{"formula": "potassium tantalate (KTaO3)", "sg": "R-3", "case": "(11-20)-oriented surface, 10.9 Å slab", "xc": "HISS", "E_vac − E_CBM [eV]": 1.32}
{"formula": "spinel magnesium orthogermanate", "xc": "r²SCAN", "bulk modulus [GPa]": 182, "measured": "bulk modulus 179 GPa (spinel, single crystal, 298 K, adiabatic)"}
{"formula": "Si2Te2I", "sg": "P-1", "case": "2D sheet, 1L", "xc": "HSE12", "E_vac − E_CBM [eV]": 3.13}
{"formula": "Sr-Ca-Ga compound SrCa2Ga2", "sg": "I4/mmm", "case": "La_Sr center, on 1 of 5 sublattice sites", "xc": "SOGGA", "density of states within about 0.4 eV of the Fermi energy [states/eV per atom]": 0.907}
{"formula": "ordered Hf1.5Zr0.5Mn", "sg": "P4/mmm", "case": "V_Hf^× center (4-fold site), 24-atom host supercell", "xc": "GGA-PBEsol", "mean outward relaxation of the nearest neighbours around the defect [Å]": 0.061, "largest host-atom relaxation distance [Å]": 0.119}
{"formula": "In2GaAl3Sb6", "sg": "P-4m2", "case": "neutral F interstitial, 24-atom cell, from the pure elements", "xc": "WC", "remark": "doubtful: it includes the strain energy of another functional's geometry", "formation enthalpy [eV]": -3.01}
{"formula": "Ca-Hg compound CaHg2", "sg": "P6/mmm", "case": "(11-20)-oriented surface, 9.8 Å slab", "xc": "HSEsol", "calculated Eg [eV]": 0.00}
{"formula": "Co-Pt compound CoPt2", "sg": "P-62m", "xc": "MEAM (force field)", "mean atomic volume [Å3/atom]": 14.1}